Simulation summary

compound & symmetry & case & functional & result \\
\hline
TaTeSe & - & free-standing 2D crystal & r2SCAN meta-GGA & average nearest-neighbor distance 2.665 Å; z$_{max}$ − z$_{min}$ of the atomic positions 3.812 Å; unit cell dimension a 3.584 Å; b 6.192 Å; mean bond length between the Ta site and its 6 nearest neighbours 2.703 Å \\
Ti$_{5}$SnC$_{6}$ & C2/m, #12 & at the lattice parameters of Ti$_{5}$SnN$_{6}$ & DFT (PBE) & average nearest-neighbor distance 2.139 Å; mean bond length between the C site and its 6 nearest neighbours 2.172 Å \\